Calculated properties

Within r2SCAN on PBEsol geometries, the amorphous phase of Ti60Si15N25 (from a melt-quench simulation) (remark: a learned potential made the glass) is found to have a rough fraction of the site-projected N(EF) on Ti sites of 95 %, a rough fraction of the site-projected N(EF) on Si sites of 2 % and a rough fraction of the site-projected N(EF) on N sites of 3 %.